DFT results

At the HSE06@PBE level, ditantalum pentoxide (Ta2O5) (space group #65) shows a calculated max. energy gap near EF of 3.987 eV and a calculated gap between the highest occupied and lowest unoccupied levels of 3.987 eV. In the lab, Ta2O5 (phase not stated) shows a band gap of 3.9 eV.

At the DFT-PBEsol level, the (10-11) surface of Mn3Ge2 (space group R-3m) (4.2 Å film) (remark: doubtful) shows a vacuum work function of 4.6 eV.

According to HSE06+D3(BJ), S2Se8Sn4Zr (space group #8) (remark: doubtful: it includes the strain energy of another functional's geometry) has an E_f of -0.7 eV per atom.

At the DFT-PBEsol level, SrPd2Ge2 (space group I4/mmm) shows a DOS within ~0.2 eV of EF of 0.548 states/eV per atom.

According to BEEF-vdW, O8Si3Ti (space group #156) (remark: doubtful: it includes the strain energy of another functional's geometry) has a ΔE_mix vs. P63/mmc SiO2 and P63/mmc TiO2 of 26.32 meV per atom.

At the PBEsol+DMFT level, C54 titanium disilicide shows a maximum long-time d-shell magnetic moment in the paramagnetic phase of 0.047 Bohr magnetons and a largest instantaneous d-shell magnetic moment of 1.637 Bohr magnetons.

According to DFT-r2SCAN, Zn substituting for Ag in BaCaAg2As2 (space group P-3m1) (12.5% Zn) has a unit-cell parameter a of 4.529 angstrom, a lattice constant c of 8.385 angstrom, a mean dopant–neighbour distance over the 3 closest atoms of 2.519 angstrom and a relative change in volume per atom of -0.152 %.

According to DFT-HSE06, the (100) face of Pt4Si3Sr2 (space group #119) (8.3 Å film) has a calculated bandgap of 0.0 eV.

According to DFT-r2SCAN, the (11-20) face of Al2InP2Sb (space group #156) (4.1 Å film) has a calculated bandgap of 2.1 eV.

According to DFT-PBEsol, the (010) face of Na2Se3Zr (space group #12) (6.0 Å film) has a mean nearest-neighbor separation of 2.678 angstrom, a film thickness (nucleus to nucleus) of 5.170 angstrom and a smallest interatomic separation of 2.463 angstrom.

According to HSE12s, the (010) face of GaNOZn (space group #26) (5.6 Å film) has a calculated bandgap of 2.9 eV.

According to WC, the (010) face of lithium metatitanate (Li2TiO3) (space group #15) (8.6 Å film) has an E_vac − E_CBM of 4.2 eV.

At the PBEsol+DMFT level, the (101) face of Al5Ni2TaTi2 (space group #127) (3.6 Å film) shows a maximum long-time d-shell magnetic moment in the paramagnetic phase of 0.287 Bohr magnetons and a largest instantaneous d-shell magnetic moment of 1.660 Bohr magnetons.

At the DFT-PBEsol level, a neutral La monovacancy (site 2 of 3) in La3O6Y (space group #187) (30-atom cell, from the pure elements) shows an energy of formation of 9.7 eV.

At the DFT (LDA) level, a neutral Se self-interstitial in ordered Hf0.2Zr0.8Se2 (space group #12) (30-atom cell, from the pure elements) (remark: doubtful: it includes the strain energy of another functional's geometry) shows an energy of formation of 1.1 eV.

At the DFT-PBEsol level, a neutral As-on-Sb antisite (site 2 of 3) in Ga7AsSb6 (space group Imm2) (28-atom cell) shows a calculated gap between the highest occupied and lowest unoccupied levels of 0.000 eV.